Mg₂Al₂Se₃S₂ (space group P3̄m1) by r²SCAN+rVV10 -> centroid of the Mg-projected phonon DOS 226 cm^-1, centroid of the Al-projected phonon DOS 318 cm^-1, centroid of the Se-projected phonon DOS 144 cm^-1, centroid of the S-projected phonon DOS 243 cm^-1
BaAs (space group P6̄2m), at 300 K by r²SCAN+rVV10 -> κph 2.3 W/m-K, κ_lat without phonon-isotope scattering 2.3 W/m-K, phonon thermal conductivity for a grain size of 100 nm 1.7 W/m-K, lattice component of thermal diffusivity 2.0 mm²/s, isochoric heat capacity per unit volume 1.13 MJ/(m³ K), anharmonic linewidth/frequency (heat-capacity-weighted, %) 1.7